C-type Dy$_2$O$_3$, boron dopant on an oxygen site, with chemical potentials relative to the elements of 0 eV for B and 0 eV for O
functional: r²SCAN with HSE06 band edges
remark: the guest's 4f shell is frozen; not checked against measurements
defect formation energy ΔH$_D$,q (q = +3, E$_F$ = E$_V$): -2.45 eV
defect formation energy ΔH$_D$,q (q = +2, E$_F$ = E$_V$): 1.05 eV
defect formation energy ΔH$_D$,q (q = +1, E$_F$ = E$_V$): 5.22 eV
defect formation energy ΔH$_D$,q (q = 0, E$_F$ = E$_V$): 9.27 eV
defect formation energy ΔH$_D$,q (q = -1, E$_F$ = E$_V$): 13.68 eV
defect formation energy ΔH$_D$,q (q = -2, E$_F$ = E$_V$): 18.91 eV

monoclinic HfO2 (P21/c), Si on Hf's site, charge -2
functional: r2SCAN
smallest eigenvalue of the on-site force-constant matrix of Si: 13.6 eV/Å²
on-site IFC of Si (intermediate axis): 17.5 eV/Å²
on-site force constant of Si along the stiffest direction: 20.2 eV/Å²

V_O defect in amorphous In-Zn oxide, In/Zn = 1/1, mean over samples
functional: HSE06 + transition-state theory with r²SCAN prefactors
remark: a learned potential made the glass; not checked against measurements
base-10 logarithm of the defect diffusivity in cm²/s at 100 °C in the +2 charge state: -18.6
base-10 logarithm of the defect diffusivity in cm²/s at 200 °C in the +2 charge state: -15.1
base-10 logarithm of the defect diffusivity in cm²/s at 300 °C in the +2 charge state: -12.9
base-10 logarithm of the defect diffusivity in cm²/s at 400 °C in the +2 charge state: -11.3

sapphire (Al$_2$O$_3$), iron dopant on an aluminum site, charge +1, spin 1, about C1 symmetry, nucleus: O with 1 Fe at 1.87 Å and 3 Al at 1.88 to 2.03 Å, 1.87 Å from the atom with the most spin, the higher in isotropic coupling's size of 2 such
functional: PBEsol on HSE06 geometries
¹⁷O isotropic hyperfine coupling constant: -1.82 MHz
¹⁷O dipolar hyperfine coupling T (A∥ = a$_{iso}$ + 2T): -6.38 MHz
C$_Q$(¹⁷O): -4.24 MHz
spin density integrated over the atom's Voronoi cell: 0.045 electrons

the reaction CH2OH* → HCHO* + H* on Cu(111)
functional: rev-vdW-DF2
remark: this method missed its lab check
activation energy from the adsorbed reactant: 0.97 eV

single Ir adatom on suspended graphene containing a H-passivated divacancy, one H on each of its 4 edge atoms
functional: RPBE on r²SCAN+rVV10 geometries
remark: the same calculation in r2SCAN+rVV10 missed its lab check
penetration transition-state energy vs. free atom: -1.45 eV
energy at the through-sheet saddle point with respect to an adatom on the defect-free sheet: -0.80 eV

La/W co-doped tetragonal Hf$_{0.5}$Zr$_{0.5}$O$_2$ (P42/nmc) with 12.5% La and 6.25% W on the cation sites, stress-free, one quasi-random Hf13Zr13La4W2O64 cell
functional: r2SCAN
remark: the same calculation in r2SCAN+rVV10 missed its lab check; the tetragonal cell is distorted, and is tetragonal only on average
average clamped static dielectric constant: 32.1
smallest principal static relative permittivity, strain-clamped: 22.4
intermediate principal value of the clamped static dielectric tensor: 34.9
maximum principal static dielectric constant, strain-clamped: 38.9

CH$_3$C(O)CHC(CH$_2$)O* + O* → CH$_2$C(O)CHC(CH$_2$)O* + OH* on Rh(111)
functional: RPBE//rev-vdW-DF2
remark: the barrier may be too low, as DFT didn't follow the whole path
energy barrier measured from the isolated adsorbed reactants: 0.98 eV

gas-phase abstraction Ir(MeCp)(chd) + CH3 → Ir(cyclo[C(CH2)CHCHCHCH])(chd) + CH4, chd: 1,3-cyclohexadiene
functional: transition-state theory with Eckart tunneling on PBE0-D3(BJ)//ωB97X-D3(BJ)
remark: not checked against measurements
log10 of the high-pressure-limit rate constant (cm³ molecule⁻¹ s⁻¹) at 100 °C: -17.2
log10 of the high-pressure-limit rate constant (cm³ molecule⁻¹ s⁻¹) at 200 °C: -16.6
log10 of the high-pressure-limit rate constant (cm³ molecule⁻¹ s⁻¹) at 300 °C: -16.1
log10 of the high-pressure-limit rate constant (cm³ molecule⁻¹ s⁻¹) at 400 °C: -15.7

MoNiP$_2$ (No. 194), r2SCAN structure
functional: HSE06 + Boltzmann transport with a constant relaxation time
remark: the same calculation in r2SCAN missed its lab check on Hall coefficients for a constant mean free path; the mean Hall coefficient's sign depends on the scattering that is assumed
initial slope dρ_H/dB of the ordinary Hall resistivity for B ∥ a at 295 K (negative if electron-like): 7.60 ×10⁻¹⁰ m³/C
low-field ordinary R$_H$ (295 K, H ∥ c): -10.6 ×10⁻¹⁰ m³/C
orientation-averaged normal Hall coefficient at 295 K (low field, negative for n-type conduction): 1.53 ×10⁻¹⁰ m³/C

fluorite-type CoSi$_2$ (No. 225), cadmium dopant on a cobalt site
functional: r2SCAN
remark: not checked against measurements
relaxation volume ΔV$_{rel}$: 16.0 Å³
rate of change of formation energy with (001) in-plane biaxial tensile strain: -157 meV/%
formation energy change per unit tensile strain under [100] uniaxial stress: -49 meV/%

(3-aminopropyl)triethoxysilane adsorbed on Ru(0001), with a quarter layer of O in hcp hollows (2×2), coverage 0.57 per nm², intact
functional: r²SCAN+rVV10
total Bader charge summed over the adsorbate atoms, net of nuclear charge: 0.20 e
adsorbate-induced work function change: -1.46 eV